First-principles data

| formula | space group | case | method | remark | result |
|---|---|---|---|---|---|
| cubic scandium rhenium oxide Sc₃ReO | Pm3̄m, #221 | - | r2SCAN | - | shear modulus 42 GPa; Young's modulus 115 GPa |
| orthorhombic scandium indium telluride ScInTe₃ | Cmc2₁, #36 | (010)-oriented surface | the study of adsorption in HSE06+D4 (starting from r2SCAN's structures) | at this coverage | adsorption energy of H by HSE06+D4 1.26 eV |
| trigonal platinum bismuth telluride Pt₃Bi₄Te₂ | P31m, #157 | - | r2SCAN+D4 | - | energy of formation -0.3 eV per atom |
| monoclinic zinc titanium niobium oxide ZnTiNb₂O₈ | P2, #3 | - | HSE06 | - | computed band gap 4.2 eV |
| L10 CoPt | - | - | r2SCAN | - | energy of formation -0.1 eV per atom |
| hexagonal hafnium zirconium nitride HfZr₄N | P6₃/mmc, #194 | (101̄2)-oriented surface | r2SCAN | - | work function 3.6 eV |
| Co3Ga2Ge2 | R-3m | (11-20) surface, no spin | r2SCAN+rVV10 | - | work function 4.8 eV |
| monoclinic tantalum vanadium carbide Ta₅VC₆ | C2/m, #12 | - | r2SCAN+rVV10 | - | density 13.17 g/cm³; energy above competing phases 18 meV/atom; cohesive energy 8.43 eV/atom; states at Fermi level 0.30 per eV per atom |
| triclinic thallium cyanamide (Tl₂CN₂) | P1̄, #2 | - | HSE06 | - | computed least direct gap 2.44 eV |
| cubic BaSrZrNbO₆ | F4̄3m, #216 | - | r2SCAN+rVV10 | - | bulk modulus 180 GPa |
| Ti₃GeC₂ MAX phase | - | - | PBEsol | - | volume 12 Å³ per atom |
| Cs12Hg11ZnSb12Se36 | Cm | - | HSEsol | - | computed band gap with spin-orbit coupling 1.48 eV; density 5.96 g/cm³; energy above competing phases 32 meV/atom |
| orthorhombic nickel palladium germanide NiPdGe₂ | Pmc2₁, #26 | (110)-oriented surface, no spin | r2SCAN | - | surface energy 1.1 J/m² |
| monoclinic LaGeSe₃ | P2₁/c, #14 | (011)-oriented surface | r2SCAN | - | surface energy 0.4 J/m² |
| rhombohedral lanthanum(III) formate (La(HCO₂)₃) | R3m, #160 | - | r2SCAN | - | electronic permittivity by r2SCAN 2.91 |
| orthorhombic barium lanthanum manganese oxide Ba₃LaMn₂O₈ | Amm2, #38 | - | r2SCAN | - | density 6.46 g/cm³; energy above competing phases 14 meV/atom; cohesive energy 5.63 eV/atom; states at Fermi level 0.04 per eV per atom |
| trigonal Ni₅Cu₇ intermetallic | P3̄m1, #164 | - | r2SCAN | the magnetic order is undecided | net moment 0.3 μB per atom |
| triclinic AgAsO₃ | P1̄, #2 | carriers: holes | HSE06 | - | hole mass in HSE06, in the lightest direction 1.75 mₑ; hole mass in HSE06, in the heaviest direction 48.47 mₑ; assured density-of-states mass of the holes in HSE06 5.71 mₑ; complexity factor of the holes in HSE06 2.7; assured complexity factor of the holes in HSE06 2.5; least vertical distance from the holes' band to the next, near its edge, in HSE06 0.01 eV |
| Mg3MnTe4 | I-42m | - | r2SCAN+rVV10 | - | density 4.03 g/cm³; energy above competing phases 14 meV/atom; cohesive energy 3.27 eV/atom |
| y-YDS | - | - | HSE06 | - | net moment 0.0 μB per atom |
| La2Sc2O5 | Imma | (301) surface | r2SCAN | - | surface energy 1.1 J/m² |
| hexagonal KZn₄SbO₇ | P6₃mc, #186 | - | r2SCAN | - | density 5.47 g/cm³; energy above competing phases -7 meV/atom; cohesive energy 3.94 eV/atom |
| orthorhombic barium platinum antimonide Ba₃Pt₂Sb₃ | Cmcm, #63 | (010)-oriented surface | r2SCAN | - | adsorption energy of OH by r2SCAN -0.88 eV; adsorption energy of OOH by r2SCAN 2.31 eV; adsorption energy of OH less that of OOH by r2SCAN -3.189 eV |
| wadeite-type K₂TiSi₃O₉ | - | - | r2SCAN+rVV10 | - | mean electron mass 5.45 electron masses |